Within r²SCAN, Sn$_8$Ge$_3$Pb$_5$ (space group Pm) is found to have an average nearest-neighbor distance at the 4-coordinate Pb site of 2.860 angstrom.

Within r²SCAN, Zn$_2$Hg$_4$PbCdTe$_8$ (space group Cm) is found to have an average nearest-neighbor distance at the 4-coordinate Pb site of 3.110 angstrom.

Hg$_4$PbZnS$_2$Se$_4$ (space group Cm) was studied in HSE, where its average nearest-neighbor distance at the 4-coordinate Pb site equals 2.878 angstrom.

Within r²SCAN, ordered Sn$_{1.5}$Ge$_{3.5}$Pb (space group Cm) is found to have an average nearest-neighbor distance at the 4-coordinate Pb site of 2.736 angstrom.